* W5Si3(101) grown on CuBS2(101): r2SCAN+rVV10 minimum interfacial distance 2.33 angstrom, interface dipole potential step ΔV 0.0903 eV